iodide of Millon's base (Hg2NI) by r2SCAN+D4 → formation energy from the elements 0.21 eV atom⁻¹
TaAuLi2Te4 [I222] by r2SCAN+rVV10 → volume per atom 28.9 Å3/atom
InRbS2 [I4/mcm] by r²SCAN → theoretical density 3.97 g/cm^3, energy above the convex hull of competing phases 39 meV per atom, E_coh 3.40 eV atom⁻¹
Hf3Si2 [P4/mbm] by GGA-PBE → theoretical density 10.84 g/cm^3, energy above the convex hull of competing phases -22 meV per atom, E_coh 6.47 eV atom⁻¹, Fermi-level density of states 0.72 per eV per atom; vs lab value: density 10.92 g/cm³ (U3Si2 type)
PbK3F7 [Cm] by r²SCAN → theoretical density 3.89 g/cm^3, energy above the convex hull of competing phases 26 meV per atom, E_coh 3.73 eV atom⁻¹
La3Ti2N5I2 [Cmmm] by r2SCANh → calculated VBM–CBM gap 2.06 eV
TlAs3O8 [P-3] by r2SCANh → volume per atom 14.6 Å3/atom
AgPd6Gd [Fm-3m] by r²SCAN → formation energy from the elements -0.42 eV atom⁻¹
AlF3 [Cmmm], compare: structure by LDA against the same structure → relative energy ΔE_LDA with respect to the trial's reported lower-energy structure 53 meV per atom
NiCaCs2F6 [Fm-3m] by r²SCAN → calculated VBM–CBM gap 3.59 eV
HfSe2O6 [P2_1/c] by r2SCAN+rVV10 → volume per atom 15.5 Å3/atom
LuAuTe2 [P3m1] by the learned potential PET-MAD → relative energy ΔE of the lowest-energy competitor found (crystal = 0, energies and relaxed geometries from the same ML force field) -31 meV per atom